compound  system  method  remark  absolute IR intensity A per cell (E-field perpendicular to the surface) [km/mol]
hydroxylated α-cristobalite SiO2(101) (single silanols, 4.9 OH/nm²)  band of the Si-O stretch of OH bonded to Si (mixed with the motion of the slab's own bonds; the lower in wavenumber of 2 such; one mode per cell) at the reacting site after the step O-Hf(C5H5)(NMe2)2* → O-HfH(C5H5)(NMe2)* + MeN=CH2 (earlier: HfCp(NMe2)3 binds at O-H and loses NMe2 as HNMe2), 1.6 nm² surface cell  rev-vdW-DF2  not checked against measurements; the product may have lower forms  39
hydroxylated m-HfO2(-111) with 2.3 terminal and 2.3 bridging OH groups per nm²  band of the Hf-O stretch of O bonded to Hf and Mo (mixed with the Hf-O stretch of OH bonded to three Hf; the lower in wavenumber of 2 such; one mode per cell) at the reacting site after the step O-H* + O-MoO2Cl* → (O)2MoO2* + HCl (earlier: MoO2Cl2 binds at O-H and loses Cl as HCl), 1.3 nm² surface cell  rev-vdW-DF2  not checked against measurements; other bonds also changed, which the equation doesn't show; the product may have lower forms; less sure, as it couples to atoms that were held  0.3